Relaxed structures from a DFT study of the aqueous cleavage of the Si-N bond of Si(NH2)2(OH)-NHSiH3 (a cluster model of silicon nitride) by water; 1 further explicit water

They can include metastable forms and fragments. Learned potentials proposed many of the starting structures.

The reactants' complex (13 H, 3 N, 3 O and 2 Si atoms, singlet), relaxed in B3LYP-D4 in a continuum of water:
21
pbc="F F F"
N -0.088 -1.716 -1.006
Si 0.319 -0.511 0.131
N -1.084 -0.421 1.154
O 0.604 1.027 -0.394
N 1.831 -0.923 0.84
Si 3.188 0.093 1.178
O -1.523 2.282 -1.554
O -3.236 0.502 -0.386
H -1.023 -1.769 -1.404
H 0.609 -2.085 -1.649
H -1.06 0.296 1.88
H -1.385 -1.298 1.582
H -0.139 1.513 -0.832
H 1.934 -1.895 1.132
H 2.817 1.272 2.004
H 3.84 0.613 -0.053
H 4.182 -0.718 1.926
H -1.516 2.185 -2.518
H -2.23 1.666 -1.235
H -2.505 0.105 0.169
H -3.535 -0.216 -0.964

The products' complex (13 H, 3 N, 3 O and 2 Si atoms, singlet), relaxed in B3LYP-D4 in a continuum of water:
21
pbc="F F F"
N 1.552 -2.413 0.517
Si 0.818 -0.555 0.914
N 2.299 0.065 0.281
O 0.182 0.994 1.394
N -2.5 0.844 -0.747
Si -1.804 1.922 -1.923
O 0.707 -1.151 2.494
O -0.425 -1.011 -0.118
H 0.874 -3.131 0.786
H 2.416 -2.616 1.027
H 0.178 1.667 0.7
H 2.995 -0.474 -0.224
H -2.777 1.262 0.144
H -1.141 -0.344 -0.257
H -1.407 1.108 -3.096
H -2.705 3.012 -2.389
H -0.608 2.545 -1.303
H -3.265 0.251 -1.074
H 0.38 -0.483 3.113
H 2.483 1.062 0.24
H 1.747 -2.554 -0.478

An intermediate (13 H, 3 N, 3 O and 2 Si atoms, singlet), relaxed in B3LYP-D4 in a continuum of water:
21
pbc="F F F"
N -1.204 -0.242 -1.837
Si -0.528 0.661 -0.124
N -1.661 -0.362 0.742
O -1.035 2.07 -0.9
N 1.054 0.03 -0.499
Si 2.521 0.443 0.306
O -0.159 -2.668 1.405
O 0.006 1.535 1.286
H -1.101 -1.261 -1.832
H -2.196 -0.047 -2.002
H -0.683 -1.853 1.175
H -2.453 -0.779 0.257
H -0.912 2.857 -0.35
H 1.171 -0.598 -1.292
H 2.54 0.065 1.745
H 3.611 -0.316 -0.367
H 2.872 1.886 0.227
H 0.702 -2.517 0.986
H 0.136 1.008 2.087
H -1.978 -0.014 1.646
H -0.703 0.103 -2.66

An intermediate (13 H, 3 N, 3 O and 2 Si atoms, singlet), relaxed in B3LYP-D4 in a continuum of water:
21
pbc="F F F"
N 0.105 -1.916 -0.57
Si 0.281 -0.211 -0.602
N 1.627 -0.414 -2.056
O -0.577 0.777 -1.609
N -1.014 -0.002 0.864
Si -0.416 0.029 2.548
O -2.215 2.139 -0.198
O 1.397 0.564 0.385
H -0.516 -2.412 0.061
H 0.602 -2.554 -1.185
H 2.438 -0.991 -1.807
H 1.99 0.496 -2.356
H -1.748 -0.713 0.765
H -1.527 0.919 0.627
H -1.578 -0.24 3.431
H 0.118 1.373 2.84
H 0.596 -1.027 2.75
H -1.26 1.388 -1.131
H -1.828 2.995 0.036
H 2.316 0.642 0.096
H 1.209 -0.84 -2.89

An intermediate (13 H, 3 N, 3 O and 2 Si atoms, singlet), relaxed in B3LYP-D4 in a continuum of water:
21
pbc="F F F"
N -1.754 -0.433 1.09
Si -0.09 -0.105 0.733
N 0.366 -0.57 2.639
O 0.416 1.491 0.983
N -0.683 0.584 -1.11
Si 0.518 1.6 -1.97
O 0.954 -1.795 -2.362
O 0.948 -1.154 0.128
H -2.017 -1.001 1.89
H -2.449 -0.521 0.354
H 0.165 -1.557 2.823
H -0.131 -0.026 3.353
H 0.96 1.674 1.76
H -1.565 1.1 -1.016
H 0.282 3.003 -1.576
H 1.886 1.164 -1.642
H 0.286 1.453 -3.427
H 0.947 -1.564 -1.363
H 0.495 -2.644 -2.429
H 1.368 -0.45 2.815
H -0.901 -0.248 -1.67
